## ordered Hf0.75Zr0.25O2 (I-42m)
SevenNet-0 (machine-learned potential) results
E_mix (ref. ZrO2 and HfO2, both P42/nmc): -0.703 meV atom⁻¹